DFT results

Crystal, Symmetry, Case, Functional, Remark, Result
ScGa3N4, Cm, at 600 K, DFT-r2SCAN, -, cubic anharmonic force as a percentage of the harmonic force at classical thermal displacements 21; four-phonon percentage of the total scattering rate of heat-carrying phonons 7; percentage contribution of tunneling to thermal conductivity 1
orthorhombic Rb₂CuCl₃, Pnma, p-type carriers, HSE06 + spin-orbit coupling, "The holes are so heavy that they may hop rather than move in bands, which the calculation assumes", max. power factor/τ (T = 300 K) 11 ×10¹⁰ W/(m K² s); max. power factor/τ (T = 600 K) 17 ×10¹⁰ W/(m K² s); max. power factor/τ (T = 900 K) 20 ×10¹⁰ W/(m K² s)